First-principles data

W2CoIr3 (No. 11), neutral point defect V_Co by DFT-r2SCAN => change in total cell magnetization due to one vacancy 2.11 Bohr magnetons
CsAsO3 (No. 57), neutral point defect V_O by r²SCAN+rVV10 => change in total cell magnetization due to one vacancy 0.00 Bohr magnetons
cubic spinel ZnGa2O4, neutral point defect V_O by DFT-r2SCAN => change in total cell magnetization due to one vacancy 0.00 Bohr magnetons
CaGd3Tb4N8 (No. 65), neutral point defect V_N by DFT-r2SCAN (remark: 4f moments left out) => change in total cell magnetization due to one vacancy 2.89 Bohr magnetons